First-principles data

hydroxylated α-cristobalite SiO2(101) (single silanols, 4.9 OH/nm²), band of the Si-O stretch of OH bonded to Hf and Si (mixed with the motion of the slab's own bonds; one mode per cell) at the reacting site before the step O-HfCl3* + N2H4 → O-HfCl2(NHNH2)* + HCl (earlier: HfCl4 binds at O-H and loses Cl as HCl), 1.6 nm² cell
functional: GGA-PBEsol
remark: not checked against measurements; less sure, as it couples to atoms that were held; rough, from few k-points
per-cell infrared absorption intensity summed over x and y in the surface plane: 320 km/mol

amorphous HfO2 surface bearing 6.7 OH groups per nm², 1,2,4-triazole adsorbed, 1.19 nm² cell
functional: transition-state theory on optB88-vdW//r2SCAN+rVV10
remark: not checked against measurements; one patch of a glass that a learned potential made
Ea(molecular desorption, 250 °C) in the Arrhenius rate law: 1.38 eV
lg(k_des/s⁻¹), molecular desorption, T = 150 °C: 0.9
lg(k_des/s⁻¹), molecular desorption, T = 250 °C: 4.1
lg(k_des/s⁻¹), molecular desorption, T = 350 °C: 6.2
lg(k_des/s⁻¹), molecular desorption, T = 450 °C: 7.7

Si2ON2 (space group Cmc21, no. 36), Al atom occupying a Si lattice site
functional: r2SCAN with HSE06 band edges + a polaron self-interaction correction
remark: the host's gap may be too narrow; this method missed its lab check
acceptor ionization energy (-/0): 1.42 eV
transition level ε(-/0) measured down from the CBM: 5.19 eV

low-density amorphous InGaZnO4 (5.24 g/cm³), In atom (bonded to 6 O; 3.74 Å from the defect) at interstitial H (charge -1; as H on metal; nearest metals Ga at 1.6 Å, Zn at 1.8 Å, Ga at 3.0 Å, Zn at 3.2 Å and Ga at 3.3 Å)
functional: r²SCAN
remark: not checked against measurements; a learned potential made the glass; usually not the lowest form at this charge; without the cell's charged background, about 0.2 eV higher per unit of positive charge; with the core hole its sign may differ
initial-state chemical shift of the In 1s binding energy from its mean in the defect-free film: 0.09 eV
change in the atom's initial-state In 1s binding energy on introducing the defect: 0.07 eV

aqueous cleavage of the Si-Br bond of Si(SiH3)3-Br (a cluster model of silicon after a halogen's etch) by HO2⁻ (keeping its O-O bond), 3 further explicit waters, etchant at 1 mol/L, associative path
functional: ωB97M-V/SMD//B3LYP-D4
remark: this method missed its lab check
Gibbs free energy of the reactant complex relative to the separated reactants at 25 °C: 30.9 kJ/mol
Gibbs free energy change for forming the intermediate adduct from the separated reactants at 25 °C: -4.4 kJ/mol
Gibbs free energy of TS2 (Si–Br bond cleavage with H transfer) relative to the separated reactants at 25 °C: 4.1 kJ/mol
Gibbs free energy of the product complex relative to the separated reactants at 25 °C: -68.3 kJ/mol

reaction Mo(N(CH3)2)(NH2)* → Mo(N(CH3)2)* + NH2* on Mo/N-terminated β-Mo2N(001)
functional: RPBE//rev-vdW-DF2
Ea from the adsorbed reactant: 1.12 eV

coherent, periodic multilayer of rock-salt-type MgO and BeO with layers parallel to (001), 3 and 1 cation planes in turn, stress-free
functional: HSE06 on r2SCAN+rVV10 geometries
remark: not checked against measurements
formation energy from 0.75 MgO (rock salt) + 0.25 BeO (wurtzite): 295.0 meV per formula unit

the gas-phase dissociative electron attachment e⁻ + TiMeCl → TiMe⁻ + Cl
functional: r2SCAN-D4//ωB97X-D3(BJ)
remark: not checked against measurements
thermodynamic threshold energy at 0 K: 4.39 eV

dissociative electron ionisation of an isolated MoFCl molecule giving neutral MoF, Cl⁺ and 2 outgoing electrons
functional: ωB97M-V//ωB97X-D3(BJ)
remark: not checked against measurements
thermodynamic threshold energy at 0 K: 17.08 eV

Si3N4/Al0.25Ga0.75N system (polar Al0.25Ga0.75N orientations), Si atom (bonded to 4 N at 1.65 to 1.85 Å; 5.1 Å into the amorphous Si3N4 from the interface at the metal face (0001) of Al0.25Ga0.75N) in a stack
functional: HSE06 ΔSCF
remark: atoms' shifts narrowly missed their lab check; one small model of the interface; the frozen core made Si's shifts 12% too large in test molecules
Si 2p core-level shift with respect to the mean binding energy in the a-Si3N4 interior: 0.31 eV

HfCp(NMe2)3 adsorbed on fluorinated monoclinic ZrO2(-111), with 18.0 F per nm², coverage 0.75 per nm², intact
functional: ωB97M-V//r2SCAN+rVV10
remark: not checked against measurements; the surface is metastable, as it has a lower form; a bond of the surface opens
adsorption energy (negative if bound): -1.86 eV

cristobalite-like GeSe2 (space group I-42d, no. 122), Br atom occupying a Se lattice site
functional: HSE
remark: the host's gap may be too narrow; this method missed its lab check
transition level ε(-/+) measured from the VBM: 1.44 eV
transition level ε(-/+) measured down from the CBM: 1.03 eV

reaction H2* → 2 H* on Ru(0001) precovered with 1.3 cymene per nm², 1.59 nm² cell, cymene: p-cymene
functional: harmonic transition-state theory on r2SCAN+rVV10//rev-vdW-DF2
remark: the same calculation in rev-vdW-DF2 missed its lab check on clean surfaces' barriers
log10 of the reverse rate constant in s⁻¹ at 300 °C, per site at unit coverages: 6.2
log10(reaction probability per collision from the gas) at 300 °C, site blocking by the layer ignored: 0.0

TiCl2 on the silicon-terminated (021) surface of C49-phase TiSi2 (lattice parameters a < c < b)
functional: r2SCAN+rVV10//rev-vdW-DF2
remark: the same calculation in rev-vdW-DF2 missed its lab check
formation energy relative to Ti(s), HCl(g) and H2(g): -4.05 eV

Sc segregant at the Ti-terminated Al(111)/TiN(111) coincidence interface, one solute atom per 0.90 nm², matched at 13:12 surface cells, rotated by 16.1°, TiN strained by -1.7% and -1.7%
functional: r²SCAN
remark: not checked against measurements; an idealized interface, with no sites tried inside the TiN
minimum segregation energy over all sites, relative to a substitutional site in bulk Al (negative if bound): -0.32 eV

elementary step SiHN(CH3)2* → SiN(CH3)2* + H* on Si-terminated MoSi2(10-11) (hexagonal phase)
functional: optB88-vdW//rev-vdW-DF2
remark: not checked against measurements
ΔE_rxn (species adsorbed separately): -0.25 eV

amorphous InGaZnO4 with an amorphous HfO2 overlayer, model's 3 O atoms bonded to three Hf and one Zn in the amorphous HfO2 in a stack
functional: PBEsol on HSE06 geometries
remark: atoms' shifts narrowly missed their lab check; one small model of the interface; the band offset between the layers probably has the wrong sign
mean initial-state O 1s BE shift vs. the mean line inside the a-InGaZnO4: -0.49 eV
min. initial-state O 1s CLS (vs. a-InGaZnO4 interior average): -0.73 eV
O 1s ΔBE_max (initial state, vs. a-InGaZnO4 interior mean): -0.34 eV

Ga-doped, O-deficient tetragonal Hf0.5Zr0.5O2 (P42/nmc) with Ga on 6.25% of cation sites and compensating vacancies on 1.56% of O sites, clamped to the polar phase's (111) plane at +3% biaxial strain, in its own lowest orientation, one quasi-random Hf15Zr15Ga2O63 cell
functional: r2SCAN+rVV10
remark: the tetragonal cell is distorted, and is tetragonal only on average
O effective coordination number: 3.1
mean O bond length: 2.115 Å

amorphous In-Ga-O with In:Ga = 1:5, O atom (bonded to 1 In and 2 Ga; 3.51 Å from the defect) at an O vacancy (charge +2; the missing O was bonded to 3 Ga; nearest metals Ga at 1.7 Å, Ga at 2.1 Å, Ga at 2.2 Å, Ga at 2.4 Å and Ga at 3.2 Å)
functional: HSE06 on r2SCAN geometries
remark: such values missed their lab check; a learned potential made the glass
¹⁷O C_Q: 5.77 MHz

an isolated pair of neutral K and Se atoms, lowest electronic state found
functional: scalar-relativistic r2SCAN
ε_HOMO(R = 0.2 Å): -4.62 eV
ε_HOMO(R = 0.25 Å): -5.29 eV
ε_HOMO(R = 0.3 Å): -5.18 eV
ε_HOMO(R = 0.35 Å): -5.06 eV
ε_HOMO(R = 0.4 Å): -4.97 eV
ε_HOMO(R = 0.45 Å): -4.03 eV

Ga2O3 in the amorphous state, Ga atom (neighbours O at 1.82, 1.91 and 1.92 Å; nearest metal Ga at 2.84 Å; 2.06 Å from the defect) with the most spin in its sphere at interstitial H (charge 0; as a hydroxyl; nearest metals Ga at 2.1 Å, Ga at 2.4 Å, Ga at 2.6 Å, Ga at 2.9 Å and Ga at 3.4 Å)
functional: LAK on r2SCAN geometries
remark: a learned potential made the glass; this form is never the stable one in HSE06
l = 0 component of the spin population in the atom's PAW augmentation sphere: 0.147 electrons
p-orbital spin population in the atom's PAW sphere: 0.123 electrons
net spin of d character in the atom's projector augmented-wave sphere: 0.014 electrons

Ir(EtCp)(cod) adsorbed on Ir(111) precovered with 7.4 O per nm², 1.61 nm² cell, cod: 1,5-cyclooctadiene
functional: rev-vdW-DF2
remark: includes a transfer of charge that depends on the cell, and is probably overstated
maximum C-C bond length within the adsorbate: 1.54 Å
longest Ir-C bond length in the adsorbate: 2.30 Å

gas-phase EI fragmentation CF3COF + e⁻ → [CF2CFO]⁺ + F + 2e⁻, parent molecule: trifluoroacetyl fluoride
functional: PBE0-D3(BJ)//ωB97X-D3(BJ)
thermodynamic threshold energy at 0 K: 14.42 eV

the gas-phase dissociative ionization e⁻ + LaMe2 → LaMe⁺ + CH3 + 2 e⁻
functional: CCSD(T)//ωB97X-D3(BJ)
remark: not checked against measurements
thermodynamic threshold energy at 0 K: 7.95 eV

single P atom adsorbed on a suspended 2H-WS2 monolayer
functional: r2SCAN+rVV10
remark: the same atoms are lower as another defect; not checked against measurements
binding energy of the free neutral atom to the sheet (positive if bound): 0.57 eV

Mn substituting for Al at the Σ5 (310)[001] symmetric tilt grain boundary in NiAl with the CsCl structure, one solute atom per 0.78 nm²
functional: RPBE
remark: not checked against measurements
Rice-Wang strengthening energy per solute atom (positive = strengthening, negative = embrittling), solute left at its as-cleaved site: 0.08 eV

hafnon (HfSiO4), migration of the In interstitial, path: the lowest for long-range travel along one line, charge +3
functional: GGA-PBEsol
remark: not checked against measurements
activation barrier for hopping: 0.27 eV

amorphous mixed oxide of indium, gallium and zinc in the atomic proportions 2:1:1, Zn atom (bonded to 4 O; 3.50 Å from the defect) at an O vacancy (charge +2; the missing O was bonded to 2 In, 1 Ga and 1 Zn; nearest metals Zn at 2.2 Å, Ga at 2.4 Å, In at 2.4 Å, In at 2.6 Å and Zn at 3.5 Å)
functional: HSE06 on r2SCAN geometries
remark: such values missed their lab check; a learned potential made the glass
C_Q (e²qQ/h) of ⁶⁷Zn: 20.3 MHz

alpha-Al2O3 (space group R-3c, no. 167), N atom occupying an O lattice site, charge -1, no free-carrier scattering, 1e20 defects/cm³, averaged over directions
functional: r2SCAN + T-matrix and Boltzmann transport
remark: this method missed its lab check on dopants that give free carriers
lattice thermal conductivity at 300 K with defect scattering from the mass difference only: 39.5 W/(m·K)

interstitial hydrogen near the Si3N4/Si(001) heterointerface, 1.5 Å into the amorphous Si3N4 from interface 1, bonded to 1 N at charge +1, bonded to 1 Si at charge -1
functional: HSE
remark: one site in one model; this method missed its lab check; includes rebonding
total mass-weighted displacement, +1/-1: 3.8 amu^½ Å

polar Pca2₁ phase of ZrO2 with 9.38 cat.% Ge, stress-free, one quasi-random Zr29Ge3O64 cell, single domain, axis 1 the long one and 3 along the polarization as counted from fluorite
functional: GGA-PBEsol
remark: not checked against measurements
elastic stiffness C44: 67 GPa
elastic stiffness C55: 42 GPa
elastic stiffness C66: 88 GPa

TiC (space group Fm-3m, no. 225), cleavage along the (110) plane, cut between atomic planes 1.53 Å apart, with Ti and C outermost on both sides
functional: r²SCAN
rigid decohesion energy at an opening of 0.15 Å: 0.237 J/m^2
rigid decohesion energy at an opening of 0.3 Å: 0.809 J/m^2
rigid decohesion energy at an opening of 0.45 Å: 1.556 J/m^2
rigid decohesion energy at an opening of 0.6 Å: 2.366 J/m^2
rigid decohesion energy at an opening of 0.8 Å: 3.427 J/m^2
rigid decohesion energy at an opening of 1.05 Å: 4.616 J/m^2